DFT results

With HISS, we obtain for a Si DB (three Si back bonds) with the DB atom replaced by N near the Si₂N₂O/Si(001) interface (1.0 Å on the silicon side of interface no. 2) (remark: one site in one model; one charge is only metastable; the same calculation in HSE06 missed its lab check) a Fermi energy relative to the Si VBM at which charge states -1 and -2 are equally stable of 1.93 eV.
Calculations on interstitial O near the interface of SiO2 on Si(111) (0.6 Å into the Si from interface 1, bonded to 2 Si at charge 0, bonded to 2 Si at charge -2) with TASK (remark: one site in one model; one charge is only metastable; its depth differs with its charge; the same calculation in HSE06 missed its lab check) yield a Fermi energy relative to the Si VBM at which charge states 0 and -2 are equally stable of 2.31 eV.
With r²SCAN, we obtain for an O vacancy near the interface of ZrO2/SiO2 on Si(001) (0.4 Å into the amorphous SiO2 from interface 3, the second interface of SiO2 with ZrO2, at a site bonded to 1 Si + 2 Zr) (remark: one site in one model; one charge is only metastable; not converged with the cell's size; the same calculation in HSE06 missed its lab check) a Fermi energy relative to the Si VBM at which charge states +1 and 0 are equally stable of -1.19 eV.
With HSE06, we obtain for a Si vacancy near the interface of Al2O3 on Si(001) (1.8 Å into the Si from interface 2, the lower (001) face of Si against Al2O3, at a site bonded to 4 Si) (remark: one site in one model; a nearby site is lower; a lower state of another sort isn't counted; includes a wider rearrangement of the stack; the carrier is trapped on other atoms nearby; this method missed its lab check) a Fermi energy relative to the Si VBM at which charge states -1 and -2 are equally stable of 1.13 eV, a CTL (-1/-2) depth below the Si CBM of -0.01 eV, a -1/-2 CTL referenced to the VBM of amorphous Al₂O₃ of 4.56 eV and a thermodynamic transition level (-1/-2), energy below the conduction band minimum of amorphous Al₂O₃ of 0.88 eV.
With TASK, we obtain for interstitial Si near the interface of HfO2/SiO2 on Si(001) (2.5 Å into the amorphous HfO2 from interface 2, the first interface of SiO2 with HfO2, bonded to 1 Hf + 3 O at charge +2, bonded to 1 Hf + 3 O at charge 0) (remark: one site in one model; one charge is only metastable; includes a wider rearrangement of the stack; not converged with the cell's size; the same calculation in HSE06 missed its lab check) a Fermi energy relative to the Si VBM at which charge states +2 and +1 are equally stable of 1.20 eV.
Calculations on near-interface La_Si in the Si₄O₅N₂/Si(001) system (at a depth of 1.5 Å in amorphous Si₄O₅N₂ from interface 2, with 1 N and 3 O nearest neighbors) with HISS (remark: one site in one model; one charge is only metastable; the same calculation in HSE06 missed its lab check) yield a Fermi energy relative to the Si VBM at which charge states +1 and 0 are equally stable of -0.21 eV.